1. fluorine-terminated m-HfO2(001) with a bridging F density of 7.6 nm⁻², reacted ClF3 (split into ClF2 (on O) and F (on Hf)), coverage 0.95 × 10¹⁴ cm⁻²: r2SCAN on r2SCAN+rVV10 geometries (remark: one of several forms of this termination; the surface is metastable, as it has a lower form; other products may be lower) change in the vacuum energy level from the adsorbate-free to the adsorbate-covered surface 0.45 eV